With r²SCAN ΔSCF on r²SCAN+rVV10 geometries, we obtain for a surface Zn atom (bonded to 3 O, and to N of the adsorbate; 1.1 Å below the adsorbate-free surface's top heavy atom) beside the adsorbed product of the step O-H* + Sn(iPr)(NMe2)3 → O-Sn(iPr)(NMe2)2* + HNMe2 on hydroxylated wurtzite ZnO(0001), with 5.6 bridging OH per nm² (coverage 0.92 per nm²) (remark: its lab check passed, but had no case like this; the slab has an unscreened polarization field; the product may have lower forms) a final-state (screening) part of the Zn 2p3/2 shift (relative to the substrate's own line) of 0.06 eV.